## GaAs in F4̄3m, no. 216, substitutional As on the Ga site at the As core of the vacancy Frank partial, Burgers vector b = 1/3⟨111⟩, dislocation line ∥ ⟨110⟩, stacking fault plane (111), most stable core found, defect spacing along the line 16.0 Å
r²SCAN results
distance between As and its closest neighboring atom at the core, charge 0: 2.43 angstrom
q_Löwdin(As) at the dislocation core, defect charge q = 0: 0.17 e
distance from the dislocation core center to the most stable site, q = 0: 2.2 angstrom
Voronoi excess volume, before segregation, of its most favourable core site at charge 0: 2.6 %

## SiC in P6₃mc, no. 186, substitutional As on the Si site at the C core of the vacancy Frank partial, polytype 4H, Burgers vector b = 1/4[0001], line sense ⟨11-20⟩, fault lying in (0001), best core structure located, defects 12.3 Å apart along the core
r²SCAN results
nearest-neighbor distance of As in bulk, q = +1: 1.92 angstrom
Löwdin charge of As in the bulk, charge state +1: 1.20 e